Computed values

With r2SCAN-D4//ωB97X-D3(BJ), we obtain for the gas-phase ion-pair formation e⁻ + Li(MeCp) → Li⁺ + MeCp⁻ + e⁻ (remark: not checked against measurements) a thermochemical threshold at 0 K of 7.17 eV. With PBE0-D3(BJ)//ωB97X-D3(BJ), we obtain for the gas-phase dissociative electron attachment e⁻ + Pt(acac)2 → Pt(acac) + acac⁻ (acac: acetylacetonato) (remark: not checked against measurements) a thermochemical threshold at 0 K of 2.15 eV. With r2SCAN-D4//ωB97X-D3(BJ), we obtain for the gas-phase ion-pair dissociation e⁻ + RuO2F2 → RuOF2⁺ + O⁻ + e⁻ (remark: not checked against measurements; a ground state's spin is unsure) a thermochemical threshold at 0 K of 12.87 eV. With PBE0-D3(BJ)//ωB97X-D3(BJ), we obtain for the gas-phase dissociative ionization e⁻ + CoH(CO)2 → CoH(CO)⁺ + CO + 2 e⁻ (remark: not checked against measurements; a ground state's spin is unsure) a thermochemical threshold at 0 K of 9.25 eV.